DFT results

When SrAs2O6 (P-31m) (at 4 GPa) is calculated with DFT (LDA), the V/N is 12 A^3/atom.
We ran DFT-r2SCAN on γ-TiAl and found that its V/N is 16 A^3/atom.